| formula | symmetry | system | method | remark | result |
|---|---|---|---|---|---|
| Zr-Zn compound ZrZn22 | Fd-3m | - | RPBE//rev-vdW-DF2 | not checked against measurements | harmonic formation enthalpy at 298 K -0.059 eV/atom |
| gas-phase dissociative ionization e⁻ + AlMe3(NCMe) → AlMe2(NCMe)⁺ + CH3 + 2 e⁻ | - | NCMe: acetonitrile | PBE0-D3(BJ)//ωB97X-D3(BJ) | not checked against measurements | thermochemical threshold Eth(0 K) 8.09 eV |
| wurtzite Al0.75Sc0.25N with In on 2.08% of the cation sites | - | stress-free, one quasi-random Al35Sc12InN48 cell, uniform polarization reversal through the layered hexagonal structure | GGA-PBEsol | not checked against measurements | polarisation switching barrier 96.0 meV per formula unit; energy difference between the reversed and initial states at fixed dopant positions 6.2 meV per formula unit; ½ΔP on switching, c-axis component 116.5 μC cm⁻² |
| loss of Br from Al(CH3CH(CH2)CH3)3Br* to form Al(CH3CH(CH2)CH3)3* + Br* on the Al3Sc(111) facet with a mixed aluminum–scandium top layer | - | - | harmonic transition-state theory on rev-vdW-DF2 | this method missed its lab check on barriers; only an estimate, as no saddle converged | lg(k_fwd/s⁻¹) at 200 °C 9.0; lg(k_fwd/s⁻¹) at 300 °C 9.7; lg(k_fwd/s⁻¹) at 400 °C 10.2; base-10 logarithm of the per-site reverse rate constant in s⁻¹ at 300 °C and unit coverages 6.4 |
| gas-phase dissociation SbH2Et⁻ → SbH2⁻ + C2H5 | - | - | ωB97M-V//ωB97X-D3(BJ) | not checked against measurements; the ion is at best metastable | E_diss at 0 K 0.19 eV |
| surface-bound C2H5 on aluminum-terminated Al3Ta(110) | - | - | rev-vdW-DF2 | - | smallest bond length between C of the adsorbate and Al of the surface 2.02 Å; maximum C–H bond distance in the adsorbate 1.11 Å; C–C bond distance in the adsorbate 1.53 Å |
| beta-Si3N4 | P63/m | As on N's site, charge -1, spin 1/2, on the N site with 3 Si at a mean 1.74 Å, about C1 symmetry, nucleus: As with 3 Si at 2.15 to 2.25 Å, part of the defect, 2.25 Å from the atom with the most spin | PBEsol on HSE06 geometries | this charge is never the stable one | quadrupole coupling constant e²qQ/h of ⁷⁵As 42.8 MHz; net spin within the atom's Voronoi cell 0.006 electrons |
| monoclinic HfO2 | P21/c | interstitial H next to interstitial H, charge -1, spin 1/2, about Ci symmetry, nucleus: Hf with 7 O at 2.05 to 2.25 Å, 4.62 Å from the atom with the most spin, mean of 2 alike | r2SCAN on HSE06 geometries | hardly checked against measurements for such a metal; this charge is never the stable one; the orbital term is left out, and may be large; the isotropic part lacks core polarization | ¹⁷⁷Hf isotropic hyperfine parameter a_iso 8.92 MHz; b(¹⁷⁷Hf) in A∥ = a + 2b -0.29 MHz |
| P21/c HfO2 with 3.12% of the cations replaced by Y and 3.12% by Ta | - | zero stress, one Hf30YTaO64 special quasirandom structure (SQS) | r2SCAN+rVV10 | - | ECN of Y 6.8; mean bond length at Y sites 2.246 Å; ECN of Hf 6.7; mean bond length at Hf sites 2.126 Å; ECN of Ta 6.6; mean bond length at Ta sites 2.044 Å |
| wurtzite-structure AlN with 33.3% of its cation sites occupied by Gd | - | (0001) growth plane, +1% biaxial strain, disorder represented by a single quasi-random Al32Gd16N48 supercell | r2SCAN+rVV10 | - | cell volume normalised by the number of cation sites 25.70 Å³; unit-cell c/a ratio 1.532; mean wurtzite u value 0.3940; (σxx + σyy)/2 with z along the plane normal, tensile positive 2.5 GPa |
| Ti(N(CH3)2)2(C2H4)Cl adsorbed on Al-terminated Al3Ti(110) | - | - | rev-vdW-DF2 | - | smallest bond length between Ti of the adsorbate and Al of the surface 2.74 Å; d_min(Ti_ads-Ti_surf) 3.02 Å; smallest bond length between C of the adsorbate and Al of the surface 2.32 Å; smallest bond length between N of the adsorbate and Al of the surface 1.95 Å; smallest bond length between Cl of the adsorbate and Al of the surface 2.43 Å; maximum Ti–C bond distance in the adsorbate 2.33 Å |
| gaseous Sn(NH2)⁻ | - | triplet, anion of: amidotin | PBE0-D3(BJ)//ωB97X-D3(BJ) | the singlet is spin-contaminated, so the true gap is probably about twice this | ΔE_elec(singlet − triplet) 0.19 eV |
| 4H-SiC | - | Al_Si–B_Si pair, 4H polytype, charge -1, Cs symmetry, local vibrational mode: the 3rd highest of 3, mostly of atoms other than the defect's B, in a phonon gap | r²SCAN | its lab check passed, but had no case like this | isotopic shift Δω in the harmonic approximation (¹³C relative to ¹²C at a site 1.60 Å from the B of the defect) -13.9 cm-1 |
| SiCl4 adsorbed on α-cristobalite SiO2(101) with 4.9 Cl per nm² | - | coverage 0.61 per nm², intact | rev-vdW-DF2//r2SCAN+rVV10 | not checked against measurements | adsorption energy (negative if bound) -0.28 eV |
| HCl/Si(100) at a coverage of 6.8 HCl per nm², starting from the clean p(2×2) buckled-dimer surface | - | reaction HCl(g) → HCl(surface, split or whole), 1.18 nm² surface cell | rev-vdW-DF2//r2SCAN+rVV10 | r2SCAN+rVV10 missed its lab check on metals; a rebuilt layer, which a real surface needn't reach | mean energy change of the reaction on going from zero to this coverage -1.74 eV; mean energy of reaction for raising the coverage from 5.1 per nm² to this value -0.67 eV |
| α-Al2O3 (surface orientation (0001), no adsorbates) | - | ordered monolayer of the sulfonic acid C12H26O3S (R-SO3H → RSO3* + H*, R = dodecyl, H* on a surface anion), molecules packed at 3.41 per nm², 2 to a cell | rev-vdW-DF2 | this kind of calculation missed its lab check | adlayer thickness from the outermost atom of the uncoated surface to that of the adsorbates, disregarding hydrogen 12.7 Å |
| cation-deficient wurtzite Zn0.67Mg0.33O with 2.08% of cation sites vacant to compensate Ge on 2.08% of cation sites | - | zero stress, one Zn30Mg16GeO48 special quasirandom structure (SQS) | GGA-PBEsol | the same calculation in r2SCAN+rVV10 missed its lab check | ε∞ (E ⊥ c) 4.08; extraordinary component of the high-frequency dielectric tensor, E ∥ c 4.16 |
| a-InGaZnO4 | - | Zn atom (bonded to 5 O at 1.95 to 2.18 Å), pristine structure from quench run 4 | r2SCAN with semicore states | such values missed their lab check; a learned potential made the glass | ⁶⁷Zn quadrupole coupling constant (C_Q) -17.4 MHz |
| orthorhombic PdSi | - | structure optimized with r2SCAN, axes chosen so that c > a > b | r²SCAN | - | vF (Fermi-surface average) 8.40 ×10⁵ m/s |
| Zn2SnO4 | P4122 | P on Zn's site, on the 4c site with 4 O neighbours at a mean 1.99 Å, with the pure elements as reservoirs | rev-vdW-DF2 with HSE06 band edges | an unsure finite-size correction; not checked against measurements | energy of defect formation with the Fermi level at the gap centre -2.48 eV; thermodynamically stable charge state at EF = E_VBM + Eg/2 3 e |
| Ba-substituted perovskite SrTiO3 (4 Ba on Sr sites per 8 formula units) | - | one quasi-random cell, (001) film at +1% biaxial strain, space group Ama2, pseudocubic axes a ≤ b | GGA-PBEsol | the same calculation in PBEsol on the r2SCAN+rVV10 structure missed its lab check; for one orientation of the dopants | high-frequency dielectric constant along a 5.84; ion-clamped dielectric constant along b 5.84; optical-frequency dielectric constant for E ∥ c 6.27 |
| the fourth transition state in the aqueous cleavage of the Si-O bond of Si(OH)F2-OSi(OH)3 (a cluster model of SiO2) by HF2⁻ | - | 3 further explicit waters, etchant at 1 mol/L, associative path; at this point: Si-O breaks | ωB97M-V/SMD//B3LYP-D4 | - | Si-O WBO (bond to leaving group) 0.12; IAO-derived charge of the silicon center 2.02 e; q_IAO(leaving O) -0.90 e |
| aqueous Ti–N bond cleavage by H2O2 (O–O bond intact) in the Ti(OH)3-NHTi(OH)3 cluster model of an oxidized titanium nitride surface | - | 3 additional explicit H₂O, etchant at 1 mol L⁻¹, path starting with binding of the new group at the metal center | r2SCAN-D4/SMD//B3LYP-D4 | this method missed its lab check; the change with temperature is unreliable; the metal has fewer neighbors than in many solids, so may react far more easily than its film; the metal may hold too few waters; ωB97M-V's barriers on metals are below measured ones; forms with a further bridge, which can be much lower, were left out | lg(k/s⁻¹) per bond from Eyring theory at 80 °C and c(etchant) = 1 mol/L 6.6 |
| GaN(10-10), with one F on each top Ga and one H on each top N | - | band of the N-H stretch of hydrogen-bonded NH bonded to three Ga (6 modes per cell), cell area 1.0 nm² | rev-vdW-DF2 | not checked against measurements | IR intensity per cell with the field normal to the surface 110 km/mol |
| AlMe2(OiPr) adsorbed on bare NiAl(110) | - | coverage 1.08 per nm², intact | r2SCAN+rVV10 | - | shortest Al_ads–Ni_surf bond distance 2.56 Å; shortest O_ads–Al_surf bond distance 1.84 Å; largest change in d(Al–O) from the free to the adsorbed molecule 0.166 Å; largest change in d(Al–C) from the free to the adsorbed molecule 0.045 Å; largest change in d(C–O) from the free to the adsorbed molecule 0.044 Å |
| anatase (TiO2) | - | Ga_i, in the energetically most favorable arrangement on its migration route | GGA-PBEsol | not checked against measurements | lowest principal value of the force dipole tensor at defect charge q = +3, Fermi level at the top of the valence band (positive when it dilates the crystal) 11.2 eV; intermediate principal component of the defect elastic dipole in charge state +3, Fermi energy at the valence-band maximum, positive for a defect that expands the host 16.1 eV; elastic dipole tensor, max. principal value (q = +3, EF at VBM, > 0 for expansion) 20.4 eV |
| reaction Pt(MeCp)(CH3)2* → Pt(CH3)2* + (MeCp)* on Pt(111) | - | - | harmonic transition-state theory on r2SCAN+rVV10//rev-vdW-DF2 | the same calculation in rev-vdW-DF2 missed its lab check on barriers | lg(k_fwd/s⁻¹) at 200 °C 9.3; lg(k_fwd/s⁻¹) at 300 °C 10.1; lg(k_fwd/s⁻¹) at 400 °C 10.7; base-10 logarithm of the per-site reverse rate constant in s⁻¹ at 300 °C and unit coverages 4.9 |
| Ga-site-doped GaAs (F-43m) with 6.9×10²⁰ Sn atoms per cm³ (3.12% of that sublattice) | - | without spin-orbit coupling, periodic arrangement of neutral dopant atoms, undoped bulk r2SCAN cell dimensions | r²SCAN | the same calculation in HSE06 missed its lab check; the sampled k-points may miss some valleys | Fermi level relative to the valence band maximum 1.608 eV; upward shift of the absorption onset energy 0.733 eV; conduction-electron optical mass m_opt 0.204 m₀; intraband plasma frequency 2.15 eV |
| bare CoSi2(111) slab whose topmost trilayer is Si–Co–Si | - | surface Co atom (bonded to 7 Si, and to Cl of the adsorbate; 0.5 Å below the adsorbate-free surface's top heavy atom) beside reacted ZrCl4 (split into Cl3Zr (on Co and Si) and Cl (on Co and Si)), surface concentration Γ = 0.91 nm⁻² | RPBE ΔSCF on r2SCAN+rVV10 geometries | its lab check passed, but had no case like this; other products may be lower | EB(Co 2p3/2) − EB(substrate Co 2p3/2) -0.28 eV |
| gas-phase dissociative ionization e⁻ + Ir(hfac)(C2H4)2 → Ir(C2H4)2⁺ + hfac + 2 e⁻ | - | hfac: hexafluoroacetylacetonato | r2SCAN-D4//ωB97X-D3(BJ) | not checked against measurements; a ground state's spin is unsure | thermochemical threshold Eth(0 K) 11.60 eV |
| O migration at Ru(0001) (toward the bulk) | - | 1.7 O atoms/nm², from the lowest-energy site within 2.15 Å below the surface to the lowest-energy site at a depth of 2.15–4.3 Å | r2SCAN+rVV10 on rescaled rev-vdW-DF2 geometries | - | overall energy barrier without zero-point correction 2.76 eV |
| NiSi | Pnma | dissolved Au, rich limits set by the pure elements or spontaneous vacancies, ignoring other compounds | PBEsol on r2SCAN geometries | not checked against measurements | equilibrium interstitial diffusion activation energy Q in the Ni-rich limit, measured from its lowest-energy site 4.03 eV; equilibrium interstitial diffusion activation energy Q in the Si-rich limit, measured from its lowest-energy site 4.05 eV |